bare TiN(100), surface N atom (bonded to 5 Ti, and to W of the adsorbate; 0.1 Å below the adsorbate-free surface's top heavy atom) beside the adsorbed product of the step WF5* → WF4* + F* (earlier: WF6 dissociates at its bond to F), coverage 0.86 per nm²
functional: r2SCAN ΔSCF on r2SCAN+rVV10 geometries
remark: its lab check passed, but had no case like this; the product may have lower forms
binding energy of the N 1s photoemission line (zero at the Fermi level, calibrated using one measured line): 397.58 eV
N 1s BE shift from the substrate signal: 0.36 eV
initial-state contribution to the substrate-referenced nitrogen 1s binding-energy shift: 0.36 eV
final-state contribution to the N 1s core-level shift relative to the substrate peak: 0.00 eV

hydroxylated (001) surface of anatase TiO2 with 4.7 terminal OH groups per nm², C atom (bonded to 2 H, C and Si) of intact adsorbed Si(nPr)Cl3, coverage = 0.78/nm2
functional: HSE06 ΔSCF on r2SCAN+rVV10 geometries
remark: its lab check passed, but had no case like this; the real surface's full reconstruction is left out
C 1s binding energy (referenced to the vacuum level of the adsorbate-free surface, calibrated to one measured line): 289.59 eV

amorphous 3:1:1 indium-gallium-zinc oxide, In atom (bonded to 5 O at 2.05 to 2.24 Å), quenched, defect-free, sample ID 8
functional: HSE06 on r2SCAN geometries
remark: such values missed their lab check, which had only other elements; a learned potential made the glass
C_Q(¹¹⁵In): -258 MHz

Mo substituting for Cu at the Σ5 (210)[001] symmetric tilt grain boundary in fcc Cu, one Mo atom per 0.14 nm² of boundary, pulled along its normal at 0 K with the lateral lattice held, 30-site bicrystal 3.6 Å across at its narrowest with boundaries 12 Å apart
functional: r²SCAN
remark: not checked against measurements; usually a few % past an instability
σ_ideal (peak normal tensile stress): 21.1 GPa

non-crystalline Ga-Zn oxide of metal composition Ga:Zn = 2:1, Ga atom (bonded to 4 O at 1.83 to 1.89 Å) (the 2nd highest in coupling of 3 such), quenched, defect-free, sample ID 7
functional: HSE06 on r2SCAN geometries
remark: such values missed their lab check; a learned potential made the glass
⁷¹Ga quadrupole coupling C_Q (eQV_zz/h): 12.7 MHz

bimolecular gas-phase insertion step GeH2 + AlH(CH3)2 → Al(GeH3)(CH3)2
functional: CCSD(T)//ωB97X-D3(BJ)
molar reaction enthalpy Δ_rH at T = 298 K: -191.3 kJ/mol

GaAs, missing As atom next to Zn on the Ga site (VAs–ZnGa), charge -1, spin 1/2, about Cs symmetry, nucleus: Ga with 4 As at 2.45 to 2.46 Å, 4.14 Å from the atom with the most spin, mean of 2 alike
functional: DD-PBE0 on HSE06 geometries
remark: this charge is never the stable one; the isotropic part lacks core polarization
⁶⁹Ga isotropic hyperfine coupling: 153 MHz
dipolar hyperfine coupling T(⁶⁹Ga) (A∥ = A_iso + 2T): 5.77 MHz

amorphous 4:1:1 indium-gallium-zinc oxide, In atom (bonded to 5 O; 3.30 Å from the defect) at interstitial H (charge -1; as a hydroxyl; nearest metals In at 2.6 Å, In at 2.7 Å, In at 2.8 Å, Zn at 3.2 Å and In at 3.2 Å)
functional: r²SCAN
remark: such values missed their lab check, which had only other elements; a learned potential made the glass; it may ionize in a larger cell; metals trap two of the electrons, and in HSE06 such forms are almost never as stable as charge +1
C_Q(¹¹⁵In): 328 MHz
η_Q: 0.64

α-cristobalite SiO2(101) with 4.9 single silanols per nm², band of the antisymmetric C-H stretch of CH3 bonded to N (the lower in wavenumber of 2 such; 6 modes per cell) at the reacting site after the step O-H* + HfCp(NMe2)3 → O-Hf(NMe2)3* + CpH, 1.6 nm² cell
functional: r2SCAN+rVV10
remark: such values missed their lab check in r2SCAN+rVV10; the product may have lower forms
harmonic vibrational frequency of the band's lowest mode: 2965 cm⁻¹
upper end of the band's harmonic frequency range: 3005 cm⁻¹

the reaction SiH3Cl* → SiH3* + Cl* on Si-terminated NiSi2(111) precovered with 9.5 Cl per nm², 1.15 nm² cell
functional: harmonic transition-state theory on optB88-vdW//rev-vdW-DF2
remark: the same calculation in rev-vdW-DF2 missed its lab check on clean surfaces' barriers; the surface itself rearranges; the layer rearranges into a higher form than its reference, and a lower one may exist
200 °C forward rate constant, log10(k/s⁻¹): -21.2
300 °C forward rate constant, log10(k/s⁻¹): -15.6
400 °C forward rate constant, log10(k/s⁻¹): -11.7
log10(k_rev/s⁻¹) at 300 °C, per site at unit coverages: -2.5
log10 of the reactive sticking coefficient at 300 °C, neglecting site blocking by the layer: -27.6

dissociative attachment process e + NbFCl4 → F⁻ + NbCl4 in the gas phase
functional: CCSD(T)//ωB97X-D3(BJ)
remark: not checked against measurements; some of this molecule's thresholds have a large triples correction
thermodynamic threshold (T = 0 K): 1.21 eV

interstitial H near the interface of Al2O3 on cation-terminated In0.5Ga0.5As(001), 4.4 Å into the amorphous Al2O3 from interface 1, the upper cation-terminated (001) face of In0.5Ga0.5As against Al2O3, bonded to 1 O at charge +1, bonded to 1 Al at charge -1
functional: HSE06
remark: one site in one model; not converged with the cell's size; its depth differs with its charge; this method missed its lab check
effective correlation energy U_eff at charge state 0: -4.46 eV

monoclinic ZrO2, Ti on the Zr site next to C on the O site (TiZr–CO), charge +1, spin 1/2, on the O site with 3 Zr at a mean 2.09 Å, about C1 symmetry, nucleus: O with 2 Zr at 2.01 to 2.03 Å and 1 Ti at 2.28 Å, 2.61 Å from the atom with the most spin
functional: HSE06
remark: this charge is never the stable one
¹⁷O principal hyperfine coupling constant (smallest in magnitude): -4.87 MHz
intermediate-magnitude principal value of the ¹⁷O hyperfine tensor: -5.36 MHz
oxygen-17 hyperfine interaction tensor eigenvalue farthest from zero: -19.7 MHz
core-polarization contribution to the ¹⁷O isotropic hyperfine coupling constant: 3.63 MHz

SiMe4 adsorbed on bare Al(111), molecular adsorption, coverage 0.91 nm⁻²
functional: r2SCAN+rVV10
remark: this method missed its lab check
energy of adsorption, negative when adsorption is favorable: -0.32 eV

amorphous Ga-Zn oxide (Ga:Zn = 5:1), Ga atom (bonded to 4 O at 1.84 to 1.88 Å) (the lower in coupling of 2 such), defect-free, quenched sample 3
functional: r²SCAN
remark: such values missed their lab check; a learned potential made the glass
⁷¹Ga quadrupole coupling C_Q (eQV_zz/h): -8.3 MHz
η_Q: 0.87

the reaction AlCpI2* → AlCpI* + I* on Al-terminated Ni2Al3(10-11)
functional: r2SCAN+rVV10//rev-vdW-DF2
remark: the same calculation in rev-vdW-DF2 missed its lab check; an adsorbate's ring lies on the surface, and has nearly left its metal
forward barrier E_a,fwd, referenced to the adsorbed reactant: 0.18 eV

4H-SiC, F on the C site next to a C antisite on the Si site (FC–CSi), hexagonal Si site plus cubic (k) C site, M(q = +1) = 0 μ_B, M(q = 0) = 1 μ_B
functional: HISS
remark: may be a broken-symmetry spin state; other motions may carry the capture; the carrier changes its orbital on the way; one vibration describes it poorly; such barriers missed their lab check, and real ones can be far lower
electron capture barrier from Marcus theory (initial charge state +1): 0.06 eV

surface dissociation step SiHF3* + * → SiHF2* + F* on Si/Ti-terminated Ti5Si3(0001)
functional: harmonic transition-state theory on r2SCAN+rVV10//rev-vdW-DF2
remark: the same calculation in rev-vdW-DF2 missed its lab check on barriers; run without spin, with rev-vdW-DF2's change with spin added; the program warned about an electronic state; the barrier may be too low, as DFT didn't follow the whole path; it probably has a faster way to split
200 °C forward rate constant, log10(k/s⁻¹): 9.7
300 °C forward rate constant, log10(k/s⁻¹): 10.3
400 °C forward rate constant, log10(k/s⁻¹): 10.7
log10(k_rev/s⁻¹) at 300 °C, per site at unit coverages: 0.3
log10 of the reactive sticking probability at 300 °C: 0.0

NbSi2 [P6_222, No. 180], freestanding (0001) thin film (t = 0.22 nm), 1 monolayer, 300 K, transport along [11-20]
functional: r²SCAN
remark: not checked against measurements; magnetic here, unlike the bulk, perhaps spuriously; another spin state competes
ballistic electrical conductance per unit transverse length: 4.07 G₀/nm
ballistic conductance normalised to cross-sectional area: 1.44 ×10¹⁵ S/m²
ballistic conductance per unit area normalised by its bulk value: 4.01
conductivity relative to bulk at the same constant relaxation time: 6.30
G↑/(G↑ + G↓) in the ballistic limit (↑ = majority spin): 30 %

amorphous HfO2 on amorphous InGaZn4O7, Hf atom (bonded to 6 O at 2.02 to 2.35 Å and 1 F at 2.17 Å; bonded to the added F; 2.9 Å into the amorphous HfO2 from the interface) at an O vacancy with added F (charge +1; 1.8 Å into the amorphous HfO2 from the interface) in a stack
functional: HSE06 ΔSCF
remark: atoms' shifts narrowly missed their lab check; one small model of the interface; the frozen core made Hf's shifts 21% too large in test molecules
hafnium 4f binding energy minus its average over the interior of the amorphous HfO2 lacking the defect: 0.29 eV

an O vacancy in amorphous InGaZnO4 of low density (5.53 g/cm³), 168-atom sample no. 3
functional: r2SCAN + transition-state theory
remark: a learned potential made the glass; not checked against measurements; corrected for the glass's own relaxation
defect diffusivity at 100 °C in charge state +2, as log10(D in cm²/s): -17.8
defect diffusivity at 200 °C in charge state +2, as log10(D in cm²/s): -14.4
defect diffusivity at 300 °C in charge state +2, as log10(D in cm²/s): -12.2
defect diffusivity at 400 °C in charge state +2, as log10(D in cm²/s): -10.7

monoclinic HfO2 [P2_1/c, No. 14], missing O atom next to N on the O site (VO–NO), O sites: CN = 4 to Hf, d_avg = 2.20 Å, and CN = 4 to Hf, d_avg = 2.20 Å, M = 1 μB (q = 0), 0 μB (q = -1), metastable at q = 0
functional: r²SCAN
remark: such values missed their lab check
E_rel (q = 0, from the q = -1 geometry): 0.91 eV
mean number of phonons emitted (Huang–Rhys factor) on relaxing in charge state 0 from the charge -1 geometry: 27
ħΩ (charge 0, 0/-1 configuration coordinate): 26 meV
E_rel (q = -1, from the q = 0 geometry): 0.89 eV
mean number of phonons emitted (Huang–Rhys factor) on relaxing in charge state -1 from the charge 0 geometry: 26
ħΩ (charge -1, 0/-1 configuration coordinate): 27 meV

h-BN, H interstitial defect next to Mg on the B site (H_i–Mg_B), at the measured lattice, charge -1, spin 1/2, about Cs symmetry, nucleus: Mg with 4 N at 1.95 to 2.25 Å and 1 H at 2.07 Å, part of the defect, 2.36 Å from the atom with the most spin
functional: r2SCAN on HSE06 geometries
remark: this charge is never the stable one
e²qQ/h for ²⁵Mg: 16.5 MHz
net unpaired spin inside the atomic Voronoi polyhedron: 0.174 electrons

Al4Sb3As [P-43m, No. 215], O on the Sb site (OSb), alloy with an ordered atomic arrangement
functional: G0W0 from r2SCAN + r2SCAN+rVV10 relaxation energies
remark: spin-orbit coupling matters here, and is left out; not converged with the cell's size; not checked against measurements
E(+/-) - E_VBM: 0.69 eV